Ag6AuSb (P-1) | r2SCAN | N(EF) with SOC 0.22 per eV per atom
Co2O(PO4) (C2/c) | r2SCAN+U | phosphorus electric field gradient (Vzz) 1.11 ×10²¹ V/m² | (Vxx − Vyy)/Vzz at the P site 0.06